Computed values

r2SCAN+rVV10 run on Sc2TaFe (Imm2) finished: mean atomic volume = 17.9 Å³/atom
r2SCAN run on NbSnSe4, sheet finished: E_vac − E_F = 5.52 eV
LDA run on Mg6S5Se (C222) finished: computed energy gap = 2.81 eV
PBEsol run on B2PAs (R3m) finished: lowest zone-center optical phonon frequency (negative if imaginary) = 177.2 cm⁻¹, mean high-frequency relative permittivity = 9.621, zero-frequency electronic refractive index (directional average) = 3.102, birefringence (n_e − n_o) = 0.018
r2SCAN run on Sr3Ca3Ge10 (C2) finished: formation energy = -0.54 eV/atom
M08-SO run on cubic perovskite BaTiO3 finished: E_onset (α = 10 μm⁻¹) = 6.614 eV, optical reflectivity at a wavelength of 589 nm = 11.80 %, refractive index at 589 nm = 2.047, imaginary part of the refractive index at 589 nm = 0.000, refractive index at 193 nm = 2.642, imaginary part of the refractive index at 193 nm = 0.039 [experiment: refractive index 2.4 (cubic, single crystal, approximate, above Curie point, interferometry)]
WC run on TiFeRhGe (F-43m) finished: net magnetization = 0.25 μ_B/atom
r2SCAN+rVV10 run on SiTe (Cmc21), -0.75% uniaxial strain along [001] finished: average electron effective mass = 0.22 m_e
PET-OMat-S (machine-learned potential) run on hexagonal close-packed Ta (remark: without LO-TO splitting) finished: top zone-centre optical mode = 182 cm⁻¹
EAM (force field) run on WMoCo (P3m1) finished: polycrystalline shear modulus in the Voigt-Reuss-Hill approximation = 45.30 GPa, Young's modulus E in the Hill approximation = 123.0 GPa, elastic constant C11 = 221.6 GPa, elastic constant C12 = 108.1 GPa, elastic constant C13 = 92.34 GPa, elastic constant C33 = 266.2 GPa
PBEsol run on Cd3HgS4 (R3m) finished: hole eff. mass (directional harmonic avg.) = 0.173 m_e
PBEsol run on Sc4ZrO (C2/c), under uniaxial strain of +4.5% in the [100] direction, other dimensions fixed finished: density of states within about 0.4 eV of the Fermi energy = 1.195 states/eV per atom, strain-induced change in total energy = 16.57 meV/atom, σ (uniaxial, tension positive) = 6.040 GPa
PBEsol run on MnAu2Ag6 (P-1) finished: longest Au–neighbour distance in the first coordination sphere = 2.946 Å
r2SCAN+rVV10 run on Ge2ZrF8 (C2/m), [010] axis strained uniaxially by -0.5% (remark: doubtful) finished: hole eff. mass (directional harmonic avg.) = 1.598 m_e
r2SCAN run on RbIrBiO6 (P312) finished: density of states within about 0.2 eV of the Fermi energy = 0.383 states/eV per atom, electron spin polarization in an energy window around E_F = 71.66 %, largest atomic spin magnetic moment = 1.293 μB
rVV10 run on C18H10F3NO6S4 (P-1), P = 3 GPa finished: longest F–neighbour distance in the first coordination sphere = 1.370 Å, volumetric change = -12.34 %